Simulation summary

We ran r²SCAN+rVV10 on a surface Ir atom (bonded to 9 Ir, and to N of the adsorbate; 0.2 Å above the adsorbate-free surface's top heavy atom; one of 2 alike) beside intact adsorbed Ti(NMe2)4 on bare Ir(111) (coverage 0.98 per nm²) and found that its length of the shortest iridium–iridium bond is 2.69 angstrom, its longest Ir–Ir bond is 2.84 angstrom and its iridium–nitrogen bond distance to the adsorbate is 2.15 angstrom.